formula & space group & case & functional & remark & result \\
\hline
hexagonal hafnium diboride & No. 191 & one F atom captured by the Hf monovacancy, F next to 6 B and 2 Hf & r²SCAN & - & energy quantum of the softest of the three localised fluorine vibrations with the host held fixed 36 meV; second-lowest of the three local vibrational mode energies of F (host atoms fixed) 38 meV; vibrational quantum hν of F in a rigid host (stiffest of three modes) 42 meV \\
ScAl7N8 & Cm & Pd on Al's site, an ordered alloy, on the 2a site with 4 N neighbours at a mean 1.91 Å & DD-RSH-CAM & less sure for a partly filled d or f shell & transition level ε(2+/+) measured from the VBM 0.86 eV; transition level ε(2+/+) measured down from the CBM 5.15 eV; transition level ε(+/0) measured from the VBM 1.52 eV; transition level ε(+/0) measured down from the CBM 4.49 eV; transition level ε(0/-) measured from the VBM 2.57 eV; transition level ε(0/-) measured down from the CBM 3.43 eV \\
aqueous cleavage of the Si-B bond of SiH2(OH)-BH3⁻ (a cluster model of boron-doped silicon) by water (helped by NH3) & - & 3 further explicit waters, etchant at 1 mol/L, direct path with no adduct & PBE0-D3(BJ)/SMD//B3LYP-D4 & this method missed its lab check & Gibbs energy of activation at 25 °C taken as the largest increase from the reactants or any preceding minimum 131.2 kJ/mol; log10 of the pseudo-first-order Eyring rate constant per bond in s⁻¹ at 25 °C and 1 mol/L etchant -10.2 \\
H$_3$PO$_4$-induced cleavage of the In-O bond in the In(OH)$_2$(H$_2$O)-OSn(OH)$_3$ cluster model of an In, Ga, Zn or Sn oxide (e.g. IGZO or ITO), in aqueous solution & - & 3 further explicit waters, etchant at 1 mol/L, a path on which the metal first binds the new group & LC-ωPBE-D3(BJ)/SMD//B3LYP-D4 & this method missed its lab check; includes the metal's uptake of water; the metal may hold too few waters; forms with a further bridge, which can be much lower, were left out & Gibbs free energy of association of the separated reactants into the reactant complex at 25 °C -108.8 kJ/mol; ΔG$_{TS1}$ relative to the sum of the isolated reactants (In–O bond making, T = 25 °C) -105.4 kJ/mol; G(TS2) − G(separated reactants) for the In–O bond-breaking step at 25 °C -96.3 kJ/mol; ΔG of the product complex vs. separated reactants (25 °C) -109.7 kJ/mol \\
saddle-point configuration for an inward H hop at the Si-terminated PtSi(011) surface & - & axes b < a < c, the most weakly bound atom of an adsorbed layer of 10.1 H atoms/nm² (8 per cell), with the others left on the surface, between its most stable site on the surface and that up to 2.37 Å deep & rev-vdW-DF2 & - & frequency ν of the softer of the two H vibrations perpendicular to the diffusion path, host held fixed 1125 1/cm; higher of the two H vibrational frequencies perpendicular to the path (host atoms fixed) 1443 1/cm \\
CHCCHC adsorbed on Ir(100) & - & - & RPBE//rev-vdW-DF2 & the same calculation in rev-vdW-DF2 missed its lab check & formation energy with CH$_4$(g) and H$_2$(g) as reference states 4.94 eV \\
reactant complex (RC) for ScBr$_3$ + HN(CH$_3$)$_2$ → Sc(N(CH$_3$)$_2$)Br$_2$ + HBr (protolysis, gas phase) & - & singlet & ωB97X-D3(BJ) & - & d(H–Br) for the bond formed by the reaction 3.54 Å; H-Br Mayer bond order (bond formed by the reaction) 0.00 \\
free-standing ZrO$_2$ slab (parent phase: antipolar orthorhombic Pbca, orientation: (010), cation layers: 4) & - & indexed on a 10.1 × 5.3 × 5.1 Å cell, bare & r2SCAN+rVV10 & not checked against measurements; it may have no barrier to the lower form; only metastable & surface energy γ (mean of both faces) 1.93 J/m²; energy with respect to the bulk monoclinic (P21/c) phase 793.8 meV per cation; excess energy over the most stable geometry identified for the same slab 81 meV per cation; magnitude of the vacuum potential step across the slab 0.00 eV \\
Zn_Si near the a-SiO$_2$/a-InGaZnO$_4$ interface & - & 1.1 Å into the amorphous SiO2 from interface 1, at a site bonded to 4 O & TASK & one site in one model; includes a wider rearrangement of the stack; involves a charge at which the stack's own anions bond to each other; not converged with the cell's size; the same calculation in HSE06 missed its lab check & thermodynamic transition level ε(+1/0) relative to the valence band maximum of amorphous InGaZnO$_4$ 0.24 eV; thermodynamic transition level ε(0/-2) relative to the valence band maximum of amorphous InGaZnO$_4$ 0.03 eV \\
wurtzite gallium nitride & No. 186 & magnesium-tin pair (MgGa–SnGa), in its lowest form at each charge & r²SCAN & not checked against measurements & V$_{rel}$ (q = 0) 9.2 Å³; biaxial strain coefficient of the formation energy, (001) plane, tensile strain positive, charge state q = 0 -198 meV/%; strain derivative of the defect formation energy under uniaxial tension along [100], charge state 0 -67 meV/% \\
rhombohedral barium titanate & - & palladium in an interstitial position ($\mathrm{Pd_{i}}$), with the pure elements as reservoirs & HSE06 & a lower state may be missing; a hybrid suits this metal reservoir poorly; not checked against measurements & formation energy (E$_F$ = E$_g$/2) 3.30 eV; most stable charge state with the Fermi level at midgap 2 e; charge-state +4 formation energy (E$_F$ at the VB maximum) -1.39 eV; charge-state +3 formation energy (E$_F$ at the VB maximum) -1.14 eV; charge-state +2 formation energy (E$_F$ at the VB maximum) -0.86 eV; charge-state 0 formation energy (E$_F$ at the VB maximum) 5.32 eV \\
transition state of the gas-phase protolysis NiCp2 + HBr → NiCpBr + CpH & - & triplet path & ωB97X-D3(BJ) & - & absolute value of the imaginary frequency 79 1/cm; net Hirshfeld charge on the first reactant moiety 0.00 e; integrated spin density on the atoms of reactant 1 1.97 \\
β-phase Si$_3$N$_4$(10$\bar{1}$0) with 4.5 nm⁻² NH$_2$ and 4.5 nm⁻² NH, with 0.8 nm⁻² NH$_2$ exchanged for Br & - & reaction NH2(surface) + HBr(g) → Br(surface) + NH3(g), 1.32 nm² cell & r2SCAN+rVV10 & not checked against measurements & mean energy change of the reaction on going from zero to this coverage -0.24 eV \\
vitreous Nb$_2$O$_5$ & - & reaction Nb-O + HCl → Nb-Cl + H-O of one molecule with one Nb-O bond, at one 1.94 Å bond picked as typical, with the attacked Nb bonded to 7 O, and the leaving O to 2 Nb at an angle of 166° to the bond & r2SCAN+rVV10 & this method missed its lab check on reaction energies; a learned potential made the glass; other bonds change too; the search is unsure in glasses with a metal; the molecule falls apart with no barrier; the attacked bond doesn't fully break & ΔG$_{rxn}$ (25 °C, each gas at 1 bar) 0.58 eV; ΔG$_{rxn}$ (400 °C, each gas at 1 bar) 1.19 eV; ΔG$_{rxn}$ (900 °C, each gas at 1 bar) 1.98 eV \\
InGaZnO4 (R3m) with Tl on 11.1% of the Zn sites (1.4×10²¹ cm⁻³) & - & crystal with Ga and Zn in separate layers, periodic array of neutral dopants, at the undoped r2SCAN lattice, no spin-orbit coupling & TASK on r2SCAN geometries & not checked against measurements & theoretical bandgap of the undoped material 2.671 eV \\
adsorbed SiHCl$_2$ on the Si-terminated CoSi$_2$(111) slab with a preadsorbed iPr-dad coverage of 0.7 nm⁻² & - & 1.49 nm² cell, iPr-dad: 1,4-diisopropyl-1,4-diazabutadiene & r2SCAN+rVV10//rev-vdW-DF2 & the same calculation in rev-vdW-DF2 missed its lab check on clean surfaces & energy of formation from HCl(g), SiH$_4$(g) and H$_2$(g) -3.06 eV \\
PF$_3$ on Ru/Si-terminated RuSi(110) (CsCl type) with 14.4 Si/nm² precoverage & - & 0.97 nm² cell & rev-vdW-DF2 & an adsorbed state may be short-lived & sum of net atomic Bader charges over the adsorbate -0.06 e; Δφ on adsorption 0.39 eV; ω$_{max}$ of the adsorbate (harmonic) 811 1/cm \\
antipolar orthorhombic (Pbca) Hf0.75Zr0.25O2 with Mg on 6.25% of the cation sites and compensating vacancies on 3.12% of the O sites & - & stress-free, one quasi-random Hf23Zr7Mg2O62 cell & LDA & not checked against measurements & total energy relative to the ferroelectric orthorhombic phase (Pca21) -17.1 meV per formula unit \\
α-cristobalite SiO$_2$(101) surface with 4.9 single silanol groups per nm² & - & band of the O-H stretch of weakly hydrogen-bonded OH bonded to Si (one mode per cell) at the reacting site after the step O-HfCl3* + glycol → O-HfCl2(OCH2CH2OH)* + HCl (earlier: HfCl4 binds at O-H and loses Cl as HCl), 1.6 nm² cell & rev-vdW-DF2 & such values missed their lab check in r2SCAN+rVV10; the product may have lower forms & harmonic wavenumber 3607 1/cm \\
clean, distorted cubic TaN(100) surface & - & F atom (bonded to C; F-C 1.42 Å; one of 3 alike) of intact adsorbed hexafluorobutadiene, coverage 0.65 per nm² & PBEsol ΔSCF on r2SCAN+rVV10 geometries & not checked against measurements; the thin slab distorts; the surface is metastable, as it has a lower form; the slab is probably too thin, so it may be 0.4 eV off; at best metastable, as a reacted form is lower & ΔE$_B$(F 1s) + Φ(adsorbate-free surface), relative to gaseous C$_4$F$_6$ F bonded to C at 1.31 Å -4.97 eV \\
interstitial O at the Σ5 (310)[001] symmetric tilt grain boundary in θ-CuAl2 & - & 2.2 solute atoms per nm² & PBEsol + Landauer transport & the same calculation in r2SCAN missed its lab check on pure metals' clean boundaries; may include another fault beside the boundary; may not be converged & ΔRA relative to the clean boundary 0.287 fΩ m²; resistance-area product 0.735 fΩ m²; mean electron reflection probability 41.3 %; area-normalised Landauer conductance, G/A 0.5617 ×10¹⁵ S/m² \\
Co_i in amorphous As$_2$Se$_3$ & - & Fermi level at mid-gap & r2SCAN+rVV10 on r2SCAN geometries & the same calculation in r2SCAN missed its lab check; a learned potential made the glass; the guest binds to a flaw of the glass in some cells & preferred charge state 0.00 e \\
hexagonal vanadium nitride & No. 187 & osmium substituting for vanadium ($\mathrm{Os_{V}}$), rich limits set by the pure elements or spontaneous vacancies, ignoring other compounds & r²SCAN & not checked against measurements & solution energy of Os under V-rich conditions, relative to bulk Os 3.91 eV; solution energy of Os under N-rich conditions, relative to bulk Os 1.20 eV \\
vacuum-separated Hf$_{0.5}$Zr$_{0.5}$O$_2$ (101) slab containing 8 cation planes and constructed from the non-centrosymmetric orthorhombic structure (space group Pca2_1) & - & polar axis c, Hf and Zr in alternate planes, with 1 × (NH2⁻ added on the positive face and H⁺ added on the negative face) per 37 Å² cell & HSE06 on r2SCAN+rVV10 geometries & not checked against measurements; the bare film is only metastable & E(products) − E(reactants) per pair of charges put on the faces when the bare slab takes up NH$_3$ -2.143 eV \\